Compound & Space group & Case & Functional & Remark & Result \\
\hline
anticotunnite Cs$_2$Se & - & H interstitial & r2SCAN+rVV10, against HSE06's band edges & - & donor ionisation energy (E$_C$ − E$_D$) 1.19 eV; acceptor level position above E$_v$ 1.72 eV; ionization energy of the deepest defect level, measured from the nearer band edge 1.19 eV; formation energy of interstitial H⁺ with the Fermi level at the valence band maximum 0.01 eV \\
YF$_3$ & Immm, #71 & - & DFT-r2SCAN & - & magnetization M 0.00 μB/atom \\
(110)-oriented Ni$_3$Th$_3$Sb$_4$ surface & I$\bar{4}$3d, #220 & - & DFT-r2SCAN & on (110), next to Ni and Th & r2SCAN dissociative adsorption energy of CH$_4$ (adjacent fragments) 0.19 eV \\
AcTe & Fm-3m & - & r2SCAN+rVV10 & - & shear modulus of elasticity 21 GPa; Young's modulus (Y) 56 GPa \\
YLa$_3$O$_6$ & R$\bar{3}$, #148 & - & DFT-r2SCAN & - & magnetization M 0.00 μB/atom \\
(113)-oriented Ga$_2$Ni$_9$Fe surface & P4/mmm, #123 & - & DFT-r2SCAN & - & work function Φ 4.85 eV \\
InAg$_3$Cu & Pnma, #62 & - & DFT-r2SCAN & - & volume 17.1 Å^3/atom \\
GaNaK$_2$As$_2$ & Ibam, #72 & - & r2SCAN+rVV10 & - & shear modulus of elasticity 16 GPa; Young's modulus (Y) 39 GPa \\
murdochite-type MnNi$_6$O$_8$ & - & - & r2SCAN+U, with HSE06's ε∞ & - & ω$_{max}$(Γ) with LO–TO splitting 651 cm^-1 \\
(110)-oriented AgPdSc$_2$ surface & P4/mmm, #123 & - & DFT-r2SCAN & - & surface energy γ 1.24 J/m² \\
Lu12FeTa3O28 & C2 & - & DFT-r2SCAN & - & volume 12.5 Å^3/atom \\
Sc$_5$C & R$\bar{3}$m, #166 & - & DFT-r2SCAN & - & D$_{calc}$ 3.02 g/cm³; energy relative to the most stable decomposition products 38 meV per atom; crystal binding energy relative to isolated atoms 4.88 eV atom⁻¹; DOS at E$_F$ 0.72 per eV per atom \\
LiTaO2 & P63/mmc & - & a search for hops corrected in HSE06 (with a learned potential, which alone relaxed some or all structures) & - & HSE06 diffusion barrier for interstitial copper along the most favourable path 0.098 eV \\
Nb$_2$SrBa$_3$O$_9$ & P$\bar{3}$m1, #164 & - & DFT-r2SCAN & - & formation energy per atom -3.19 eV atom⁻¹ \\
In$_2$TeS$_4$ & Pmma, #51 & - & DFT-r2SCAN & - & D$_{calc}$ 4.10 g/cm³; energy relative to the most stable decomposition products 216 meV per atom; crystal binding energy relative to isolated atoms 3.03 eV atom⁻¹ \\
In$_3$Sc$_7$N$_2$ & Cmmm, #65 & - & DFT-r2SCAN & - & lowest antisite pair formation energy 3.07 eV \\